First-principles data

We ran AM05 on Au5Hf3 (P4/mmm) and found that its density of states within about 0.4 eV of the Fermi level is 0.534 states/eV per atom.